With PBEsol, we obtain for As substituting for O (AsO) (site 2 of 2) in PdSO₄ (palladium sulfate) [No. 15] (1/32 substitution) a total magnetic moment per cell of 1 μB and a largest local spin magnetic moment μ_spin of 0.325 μB.

Calculations on TaNbW₂Mo₄ [No. 10] with r2SCAN yield a ΔH_f of -0.08 eV/atom.

With WC, we obtain for LaPd₂Ga₂ [No. 129] a theoretical band gap of 0.00 eV.

With PET-OMAD-S (machine-learned potential), we obtain for BeCd₃SeTe₃ [No. 8] a θ_D from the mean sound velocity of 172.9 K.

Calculations on Be substituting for N (BeN) in SiN₂ [No. 205] (1/32 substitution) with r2SCAN yield a total magnetic moment per cell of 1 μB and a largest local spin magnetic moment μ_spin of 0.084 μB.

Calculations on As substituting for Ge (AsGe) in Ta₄AlGe [No. 97] (1/4 substitution) with r²SCAN+SOC (remark: doubtful: it includes the strain energy of another functional's geometry) yield a substitution energy E_sub of -0.12 eV.

With LDA, we obtain for B substituting for Ge (BGe) in ordered Sn₀.₅Ge₀.₅O₂ [No. 65] (1/8 substitution) (remark: doubtful) a total magnetic moment per cell of 0.000 μB and a largest local spin magnetic moment μ_spin of 0.000 μB.

With PBEsol, we obtain for the neutral Si vacancy (VSi) (site 3 of 3) in La₂Ni₃ZnSi₄ [No. 115] (supercell of 30 atoms) a density of states N(E) averaged over approximately E_F ± 0.4 eV of 0.520 states/eV per atom.

With r2SCAN, we obtain for the (110) surface of Nb3Ag2 [I4/mmm] (7.1 Å film) a density of states N(E) averaged over approximately E_F ± 0.2 eV of 0.732 states/eV per atom.

With HSE06, we obtain for the SrRh₂Ga₂ (100) surface [No. 139] (6.5 Å slab) a density of states N(E) averaged over approximately E_F ± 0.2 eV of 0.243 states/eV per atom.

With LDA, we obtain for neutral interstitial S (Sᵢ) in Pb₃SnSSe₃ [No. 25] (supercell of 32 atoms) a theoretical ε(lowest unoccupied) − ε(highest occupied) of 0.000 eV.

With PBEsol, we obtain for PuGe₃ [No. 221] (remark: not the ground state) a magnetic moment per atom of 1.21 μB/atom.

Calculations on the (100) surface of YCoRuGe2 [I-4m2] (4.0 Å film) with PBEsol yield a surface energy σ of 1.83 J/m2.

Calculations on the Zr₂Ni₃CuGa₂ (112̄0) surface [No. 156] (10.2 Å slab) with HSE06 yield a work function φ of 4.27 eV.

With r2SCAN, we obtain for Sc₂Cu₂Hf₂AsS₇ [No. 1] (small pair separation) (remark: doubtful) a binding energy E_b of the defect pair (negative for attraction) of -0.922 eV.

With HSE06, we obtain for a neutral Nb vacancy (site 3 of 4) in Ta2Nb4C3 [Cm] (27-atom cell) a density of states N(E) averaged over approximately E_F ± 0.4 eV of 0.332 states/eV per atom.

With SG4, we obtain for BeCu₂I₄ [No. 121] a m_h* (harmonic average over directions) of 0.696 m_e.

With r2SCAN, we obtain for Bi substituting for Sn (BiSn) (next to 2 S and 4 Te) in TiSn₃S₄Te₄ [No. 5] (1/6 substitution) a density of states N(E) averaged over approximately E_F ± 0.4 eV of 0.322 states/eV per atom.

With PBEsol, we obtain for TaMnIrRh [No. 119] a density of states N(E) averaged over approximately E_F ± 0.4 eV of 0.846 states/eV per atom and a largest local spin magnetic moment μ_spin of 2.704 μB.

Calculations on Zr₃RhCu₂Al₃ [No. 189] with HSE06 yield a bulk modulus of 135 GPa.

With PBEsol, we obtain for the neutral Mg vacancy (VMg) in Mg₂HfGa₅ [No. 2] (32-atom cell, μ_i = μ_i(pure element)) (remark: doubtful) an energy of formation of -0.15 eV.

With PBEsol, we obtain for the PtNi₃Si₄ (010) surface [No. 11] (6.8 Å slab) a surface energy σ of 1.79 J/m2.

With HSE06, we obtain for a two-dimensional crystal of CrSb₃S₈ [No. 166] (2 monolayers) a density of states N(E) averaged over approximately E_F ± 0.2 eV of 0.216 states/eV per atom, a spin polarisation near the Fermi level of -10.20 % and a largest local spin magnetic moment μ_spin of 2.755 μB.

Calculations on the (311) surface of Mn3Pt [Pm-3m] (4.3 Å film) with HSEsol (remark: doubtful: the result may owe much to the strain of another method's geometry) yield a magnetic moment per atom of 3.24 μB/atom.

With HSEsol, we obtain for a neutral In antisite on the P site (InP) (site 1 of 3) in In₆N₂P₃Sb [No. 6] (supercell of 24 atoms) a density of states N(E) averaged over approximately E_F ± 0.4 eV of 0.203 states/eV per atom.

Calculations on Te substituting for Ni in Ni2SiO4 [Fd-3m] (1 in 8) with RS-DDH yield a theoretical widest band gap in the vicinity of the Fermi level of 1.833 eV, a theoretical ε(lowest unoccupied) − ε(highest occupied) of 1.833 eV, a total magnetic moment per cell of 14 μB and a largest local spin magnetic moment μ_spin of 1.710 μB.

With r2SCAN, we obtain for BaCe₂ZnS₅ [No. 140] a largest local spin magnetic moment μ_spin of 0.963 μB.

Calculations on the InBiTe (010) surface [No. 62] (8.9 Å slab) with r2SCAN yield a surface energy σ of 0.53 J/m2.

Calculations on Hg substituting for Al in AlSb [F-43m] (1 in 27) with r2SCAN yield a theoretical widest band gap in the vicinity of the Fermi level of 1.360 eV and a theoretical ε(lowest unoccupied) − ε(highest occupied) of 0.000 eV. When undoped AlSb (F-43m) is measured, the band gap is 1.6 eV (300 K).

With r2SCAN, we obtain for the PdCu₃Ga₃ (0001) surface [No. 176] (8.3 Å slab) a work function φ of 4.68 eV.

With r2SCAN, we obtain for Li substituting for Zn (next to 2 Sc, 2 Y and 10 Zn) in YScZn6 [P4/mmm] (1 in 24) a unit cell dimension a of 4.545 angstrom, a cell length c of 6.454 angstrom, a mean dopant-site bond length (CN = 14) of 2.956 angstrom and a lattice volume change on a per-atom basis of -0.020 %.

With DD-r²SCANH, we obtain for Se substituting for O (SeO) (3-fold site) in Na₂MnTeO₆ [No. 146] (1/24 substitution) a theoretical widest band gap in the vicinity of the Fermi level of 3.327 eV, a theoretical ε(lowest unoccupied) − ε(highest occupied) of 3.327 eV, a total magnetic moment per cell of 12 μB and a largest local spin magnetic moment μ_spin of 2.917 μB.